DFT results

adatom of hydrogen on the (111)-oriented iridium surface, the most weakly bound atom of an adsorbed layer of 10.3 H atoms/nm² (6 per cell), with the others left on the surface, most stable site by rev-vdW-DF2 → vertical offset of H above the highest atoms of the clean substrate 1.67 Å, shortest H–Ir distance 1.60 Å, distance from H to its nearest H neighbor in the adlayer 2.08 Å, Bader charge on H -0.02 e